Calculations on ferroelectric sodium nitrite with r2SCAN meta-GGA yield a m<sub>e</sub>*[100] of 2.0 m₀, a conduction-band effective mass along b of 3.7 m₀ and a conduction-band effective mass along c of 6.1 m₀.